First-principles data

| Compound | Symmetry | Case | Theory | Remark | ²⁷Al Fermi contact coupling A_iso [MHz] | Axial part b of the aluminum-27 hyperfine interaction (A∥ = A_iso + 2b) [MHz] |
|---|---|---|---|---|---|---|
| w-AlN | - | defect pair of a vacant nitrogen site and a magnesium atom occupying an aluminum lattice site, charge +1, spin 1/2, about Cs symmetry, nucleus: Al with 4 N at 1.87 to 1.92 Å, 2.98 Å from the atom with the most spin, mean of 2 alike | DD-PBE0 on HSE06 geometries | the isotropic part lacks core polarization | 6.91 | 0.56 |
| α-Al2O3 | R-3c | Hf on Al's site next to Hf on Al's site, charge 0, spin 1, about Ci symmetry, nucleus: Al with 6 O at 1.83 to 1.99 Å, 2.9 Å from the atom with the most spin, mean of 2 alike | DD-PBE0 on HSE06 geometries | the ground state is unsure; the isotropic part lacks core polarization | 4.12 | 0.37 |